LDA run on HfSSe (S-Hf-Se from the bottom) on HfSe2 bilayer midway between AbC AbC and AbC BcA stacking, sites lettered from the bottom, anions in capitals, strained to a common lattice (remark: not checked against measurements; rough, as the gap is nearly or fully closed) finished: interlayer sliding energy measured from the AbC AbC registry = 33.18 meV per unit cell, interlayer spacing d (between the facing atomic planes) = 3.022 Å, electrostatic potential offset between vacuum plateaus (top minus bottom) = -71.7 mV
r²SCAN+rVV10 run on a bilayer of SnSSe (S-Sn-Se from the bottom) on SnSe2 midway between AbC AbC and AbC BcA stacking, sites lettered from the bottom, anions in capitals, strained to a common lattice (remark: not checked against measurements) finished: interlayer sliding energy measured from the AbC AbC registry = 24.86 meV per unit cell, interlayer spacing d (between the facing atomic planes) = 3.233 Å, electrostatic potential offset between vacuum plateaus (top minus bottom) = 254.9 mV
r²SCAN+rVV10 run on PtSSe-over-PtS2 heterostructure (S-Pt-Se upward) with a top-layer displacement of 1/6 along the long cell diagonal relative to AbC CaB stacking, sites lettered from the bottom, anions in capitals, strained to a common lattice, AbC AbC is at 1/3 (remark: not checked against measurements) finished: interlayer sliding energy measured from the AbC AbC registry = 82.36 meV per unit cell, interlayer spacing d (between the facing atomic planes) = 3.367 Å, electrostatic potential offset between vacuum plateaus (top minus bottom) = 714.4 mV
HSE06-D3(BJ) on r²SCAN+rVV10 geometries run on a bilayer of ZrSSe (S-Zr-Se from the bottom) in AbC CaB stacking, sites lettered from the bottom, anions in capitals (remark: not checked against measurements; sensitive to the layer spacing, which this method didn't relax) finished: interlayer sliding energy measured from the AbC AbC registry = 127.13 meV per unit cell
optB86b-vdW run on bilayer of PtSSe (Se-Pt-S from the bottom) on PtSSe (S-Pt-Se from the bottom) in AbC CaB stacking, sites lettered from the bottom, anions in capitals (remark: not checked against measurements; sensitive to the choice of valence shells) finished: interlayer sliding energy measured from the AbC AbC registry = 93.59 meV per unit cell, interlayer spacing d (between the facing atomic planes) = 3.734 Å